We ran r2SCAN on an ordered alloy with As on 1 of 8 P sites in InP in F-43m (neutral In8P7As cell of symmetry F-43m, in shear on (111) along [11-2], other stresses relaxed) and found that its interatomic distance of the most elongated In-As neighbor pair at 0% applied shear strain is 2.611 angstrom, its interatomic distance of the most elongated In-As neighbor pair at 1.4% applied shear strain is 2.611 angstrom, its interatomic distance of the most elongated In-As neighbor pair at 3.5% applied shear strain is 2.612 angstrom, its interatomic distance of the most elongated In-As neighbor pair at 7% applied shear strain is 2.615 angstrom, its interatomic distance of the most elongated In-As neighbor pair at 10.5% applied shear strain is 2.619 angstrom and its interatomic distance of the most elongated In-As neighbor pair at 14% applied shear strain is 2.625 angstrom.